r2SCAN+U+rVV10 predicts that monoclinic Fe2CrBr8 (space group Cm) has a net magnetization of 0.0 μ_B/atom.

r2SCAN meta-GGA gives tetragonal Ce5O4N (space group I4/m) a net magnetization of 0.0 μ_B/atom.

r2SCAN+U+rVV10 gives orthorhombic TiOBr (titanium oxybromide) (space group Pmmn) a net magnetization of 0.0 μ_B/atom.

r2SCAN meta-GGA predicts that monoclinic NaYPu2S4 (space group P2/m) has a net magnetization of 0.0 μ_B/atom.

r2SCAN meta-GGA predicts that tetragonal MgV2Ga4 (space group I4/mmm) has a net magnetization of 0.0 μ_B/atom.

r2SCAN meta-GGA gives trigonal TiTaNb (space group P3m1) a net magnetization of 0.0 μ_B/atom.

r2SCAN+U predicts that CrTiAsO6 (space group P-31c) has a net magnetization of 0.0 μ_B/atom.

r2SCAN+U predicts that tetragonal K2AgNiCl6 (space group I4/m) has a net magnetization of 0.1 μ_B/atom.